Calculated properties

We ran RPBE ΔSCF on r2SCAN+rVV10 geometries on a Si atom (bonded to H and 3 Cl) of intact adsorbed SiHCl3 on bare Mo(110) (coverage 0.89 per nm²) (remark: its lab check passed, but had no case like this; at best metastable, as a reacted form is lower) and found that its Si 2p3/2 binding energy (referenced to the Fermi level, calibrated to one measured line) is 102.81 eV.